DFT results

With DFT (PBEsol), we obtain for Zn4MgS5 (space group R3m, No. 160) an average electron effective mass of 0.18 mₑ.
With DFT (PBE), we obtain for W4SeS7 (space group Cm, No. 8) (biaxially strained by -1.2% in the (100) plane) (remark: doubtful) an average electron effective mass of 0.46 mₑ.